When H atoms randomly occupying interstitial sites in MoSi2 (moly disilicide) (I4/mmm, no. 139) (12.2 per 100 lattice sites) is calculated with DFT (PBEsol), the density ρ is 6.16 g cm⁻³ and the volume dilatation referred to a perfect lattice of as many sites (uncertain by no less than 0.5 percentage points) is 3.2 %.
When ScRh3C (Pm-3m, no. 221) (r2SCAN structure) is calculated with r2SCAN + spin-orbit coupling + Boltzmann transport with a constant mean free path (remark: the same calculation in r2SCAN missed its lab check; its Fermi surface is small, so slight doping could change this greatly), the low-field Hall coefficient R0 at T = 295 K is 14.6 ×10⁻¹⁰ m³/C.